Crystal; Symmetry; System; Theory; Remark; Ionization potential (IP) [eV]; measured
MgCdZn2O4; Amm2; (010) surface, 8.0 Å film; r2SCAN meta-GGA; -; 5.06; -
zinc-blende CdS; F-43m; (110) surface, 4.1 Å film; HSEsol; -; 6.69; CdS (phase not stated): ionisation energy = 6.7 eV (single crystal, (110) face, 1x1 surface)
rock-salt magnesium selenide (001) surface; Fm-3m, No. 225; 10.9 Å thick film; DFT (PBEsol); -; 5.40; -
M'-type yttrium orthotantalate (010) surface; -; 11.1 Å thick film; DFT (PBE); -; 7.53; -
InGaSe2; P-3m1; sheet, 3 layers; rev-vdW-DF2; doubtful; 5.74; -
yttrium(III) oxide (0001) surface; R-3c, No. 167; 7.5 Å thick film; DFT (PBEsol); -; 4.24; -
B4 magnesium monoxide (11-20) surface; -; 6.6 Å thick film; DFT (PBEsol); -; 5.70; MgO (Fm-3m): ionisation energy = 6.7 eV (MIES)
wurtzite boron monophosphide (11-20) surface; P6_3mc, No. 186; 4.7 Å thick film; HSEsol; -; 6.20; -
sphalerite zinc monoselenide (110) surface; -; 12.2 Å thick film; PBE+SOC; -; 5.64; ionisation energy = 6.82 eV ((110) face, photothreshold)
strontium zirconium oxide (100) surface; Pnma, No. 62; 5.8 Å thick film; PW91; -; 4.68; -
In3Ga2P3As2 (11-20) surface; R3m, No. 160; 4.1 Å thick film; r2SCAN meta-GGA; -; 5.56; -
strontium difluoride; -; thin (110)-oriented layer, around 8 Å in thickness; DFT (PBE); -; 6.56; -